Computed values

crystal & space group & system & functional & remark & result \\
\hline
monoclinic InGaZnO$_{4}$ & P2/m & defect pair of substitutional tungsten on the indium site and the oxygen self-interstitial, with its cations ordered, on the In site with 6 O neighbours at a mean 2.19 Å, net spin 0 μB at charge +3 and 1 μB at charge +2, in a metastable form at charge +2 & hybrid DFT (HSE06) & one charge is never the lowest (negative U); such values missed their lab check & emission bandwidth at 0 K for hole capture by a center of charge +2 0.40 eV \\
tetragonal PbTiO$_{3}$ & - & substitutional rhodium on the titanium site & r2SCAN with HSE06 band edges & less sure for a partly filled d or f shell; the host's gap is unsure & transition level ε(+/0) measured from the VBM 0.61 eV; donor ionization energy (+/0) 2.45 eV; acceptor ionization energy (0/-) 0.93 eV; transition level ε(0/-) measured down from the CBM 2.13 eV \\
Ga adatom on free-standing 1L 1H-MoSe$_{2}$ with one top-face Se atom exchanged for O & - & - & rev-vdW-DF2 on r2SCAN+rVV10 geometries & the same calculation in r2SCAN+rVV10 missed its lab check & binding energy at the most stable site, relative to the free atom (positive = bound) 1.68 eV; energy of the transition state for crossing the sheet, with the free atom as zero 2.15 eV; energy of the lowest-energy site referenced to the adatom on the pristine sheet -0.55 eV; transition-state energy for passing through the sheet, relative to an adatom on the pristine sheet 3.28 eV \\
Al(CH$_{3}$)$_{2}$Cl* → Al(CH$_{3}$)Cl* + CH$_{3}$* on Cl-precovered (7.5 nm⁻²) Al/Ni-terminated NiAl(110) & - & 0.94 nm² cell & r2SCAN+rVV10//rev-vdW-DF2 & the same calculation in rev-vdW-DF2 missed its lab check on clean surfaces' barriers; only an estimate, as no saddle converged & TS energy vs. gas-phase reactant 0.32 eV; transition-state destabilisation relative to the clean surface, both energies referenced to the gas (positive = less stable) 1.35 eV \\